Computed values

## ScBiFe2O6 in R3, -4.5% biaxial strain in the (0001) plane
MACE-MPA-0 (machine-learned potential) results
E_strain: 42.29 meV per atom
mean in-plane stress (negative in compression): -12.08 GPa

## AuSrAs in No. 194, (10-10) biaxial strain, ε = +1.5%
PET-OMat-S (machine-learned potential) results
E_strain: 3.595 meV per atom
mean in-plane stress (negative in compression): 1.462 GPa

## Zn₃MgO₄ in No. 121, (001) biaxial strain, ε = +1.2%
rigid-ion Morse (force field) results
E_strain: 0.722 meV per atom
mean in-plane stress (negative in compression): 0.791 GPa

## CuTaS₂ in No. 186, (0001) biaxial strain, ε = +1.5%
PET-OMAD-S (machine-learned potential) results
E_strain: 4.300 meV per atom
mean in-plane stress (negative in compression): 2.918 GPa

## TiHfSr₂O₆ in No. 25, (001) biaxial strain, ε = -1.5%
DFT-PBEsol results
E_strain: 6.400 meV per atom
mean in-plane stress (negative in compression): -4.997 GPa

## ZnCa₃F₈ in No. 65, (100) biaxial strain, ε = -3.6%
DFT-HSE06 results
remark: doubtful: it includes the strain energy of another functional's geometry
E_strain: 34.20 meV per atom

## monoclinic HfO₂ in No. 14, (100) biaxial strain, ε = +3%
PET-OMat-S (machine-learned potential) results
E_strain: 24.56 meV per atom
mean in-plane stress (negative in compression): 10.38 GPa

## Te-I, +2.4% [0001] uniaxial strain
rev-vdW-DF2 results
E_strain: 2.755 meV per atom
uniaxial stress (tension positive): 1.101 GPa

## Ge in No. 96, +1.5% [110] uniaxial strain, lateral dimensions fixed
MACE-MPA-0 (machine-learned potential) results
E_strain: 1.776 meV per atom
uniaxial stress (tension positive): 1.725 GPa

## β′-ZnAg, (001) biaxial strain, ε = -2.25%
DFT-r2SCAN results
remark: doubtful
E_strain: 2.306 meV per atom

## ZrSe₂ in No. 164, -4.5% [11-20] uniaxial strain, lateral dimensions fixed
GFN1-xTB (tight binding) results
remark: doubtful: it relaxed to a cell whose proportions differ from the given one's by over 8%
E_strain: 14.87 meV per atom
uniaxial stress (tension positive): -4.497 GPa

## WIn₆O₁₂ in No. 148, +2% [11-20] uniaxial strain
DFT-PBEsol results
E_strain: 2.046 meV per atom
uniaxial stress (tension positive): 2.934 GPa

## ZrO₂ in No. 137, (001) biaxial strain, ε = +3%
DFT-PBE results
E_strain: 31.56 meV per atom
mean in-plane stress (negative in compression): 14.29 GPa

## scheelite-type TcAgO₄, +1% [001] uniaxial strain
r²SCAN+SOC results
E_strain: 0.124 meV per atom
uniaxial stress (tension positive): 0.285 GPa

## NiCoSi₄ in No. 166, +1% [11-20] uniaxial strain
MACE-MPA-0 (machine-learned potential) results
E_strain: 0.749 meV per atom
uniaxial stress (tension positive): 1.808 GPa

## ScGaAl2N4 in Pm, +4.5% biaxial strain in the (010) plane
PET-MAD-S 1.6 (machine-learned potential) results
E_strain: 51.32 meV per atom
mean in-plane stress (negative in compression): 15.34 GPa

## SnSiGe₂ in No. 115, (001) biaxial strain, ε = +1%
DFT (LDA) results
E_strain: 1.651 meV per atom
mean in-plane stress (negative in compression): 1.075 GPa

## Cu₃Li₃PAs in No. 156, +1% [1-100] uniaxial strain
PET-OMat-S (machine-learned potential) results
E_strain: -0.146 meV per atom
uniaxial stress (tension positive): 0.005 GPa

## VMnO₄ in No. 65, +2% equibiaxial strain in (001), other strain components zero
PET-OMat-S (machine-learned potential) results
E_strain: 10.27 meV per atom
mean in-plane stress (negative in compression): 7.796 GPa

## zinc-blende CuCl in No. 216, (110) biaxial strain, ε = +0.75%
CHGNet 0.3.0+D3(BJ) (machine-learned potential) results
E_strain: 0.645 meV per atom
mean in-plane stress (negative in compression): 0.641 GPa

## In₅P₂As₃ in No. 44, +1.5% equibiaxial strain in (010), other strain components zero
GFN1-xTB (tight binding) results
E_strain: 4.817 meV per atom
mean in-plane stress (negative in compression): 1.829 GPa

## TiSn3S4Te4 in R3m, -1.6% biaxial strain in the (0001) plane
PET-OMat-S (machine-learned potential) results
E_strain: 1.856 meV per atom
mean in-plane stress (negative in compression): -0.652 GPa

## Al₂Nb₃Ti₃C₄ in No. 164, (0001) biaxial strain, ε = -1%
PET-OMAD-S (machine-learned potential) results
E_strain: 2.867 meV per atom
mean in-plane stress (negative in compression): -3.671 GPa

## La2WO6 in I-42m, -2% biaxial strain in the (001) plane
DFT-PBE results
E_strain: -3.981 meV per atom
mean in-plane stress (negative in compression): -2.082 GPa

## GeBiSbTe4 in R3m, -2% biaxial strain in the (0001) plane
MACE-MPA-0 (machine-learned potential) results
E_strain: 3.457 meV per atom
mean in-plane stress (negative in compression): -0.881 GPa

## Zn₃MgTe₄ in No. 38, (001) biaxial strain, ε = +1.5%
DFT-r2SCAN results
E_strain: 2.295 meV per atom
mean in-plane stress (negative in compression): 0.824 GPa

## 2H-AlN, +0.5% [0001] uniaxial strain
SevenNet-l3i5+D3(BJ) (machine-learned potential) results
E_strain: 0.249 meV per atom
uniaxial stress (tension positive): 1.530 GPa

## BN, two-dimensional (2D) nanosheet, in-plane ε_xx = ε_yy = +1%
Tersoff (force field) results
E_strain: 5.967 meV per atom
mean in-plane stress (σ_xx + σ_yy)/2 (negative in compression): 3.452 N/m

## GaIn₃P₄ in No. 115, (001) biaxial strain, ε = +1.6%
DFT-PBE results
E_strain: 3.522 meV per atom
mean in-plane stress (negative in compression): 1.414 GPa

## AlInPSb in No. 25, +2.25% [100] uniaxial strain
DFT-PBEsol results
E_strain: 3.394 meV per atom
uniaxial stress (tension positive): 1.778 GPa

## SnZn₂GeO₆ in No. 146, (0001) biaxial strain, ε = +0.8%
rigid-ion Morse (force field) results
E_strain: 1.577 meV per atom
mean in-plane stress (negative in compression): 3.076 GPa

## GaIn₃Se₃S in No. 156, +1.6% equibiaxial strain in (0001), other strain components zero
PET-OMAD-S+D3(BJ) (machine-learned potential) results
E_strain: 3.961 meV per atom
mean in-plane stress (negative in compression): 1.524 GPa